First-principles data

[r2SCAN+rVV10] Sc₄AlZrN₄ (P6₃/mmc), (0001) facet: surface energy per unit area = 2.05 J m⁻²
[RPBE] Pd₂ZnSi (P2₁), (10-2) facet, slab: large: RPBE adsorption energy of OH = -0.40 eV, RPBE adsorption energy of COOH = -0.25 eV, E_ads(OH) − E_ads(COOH) (RPBE) = -0.15 eV
[r2SCAN+rVV10] Cs₄RbLi₄Te₄ (I4/mmm): magnetization M = 0.00 μB/atom
[r2SCAN+rVV10] Bi₂CdZnO₄BrCl (Pm): mean atomic volume = 18.5 Å³/atom
[r²SCAN] ScNbN (P4/nmm), (112) surface: electron work function = 3.03 eV
[r²SCAN] ScNiAl (Imma): average formation energy E_f for a vacancy set = 1.92 eV
[HSE06] Cs₃GeO₂F₃ (I4cm): E_f = -2.31 eV/atom
[r²SCAN] LaYPd₅Si₂ (P4/mmm), (112) facet: surface energy per unit area = 1.39 J m⁻²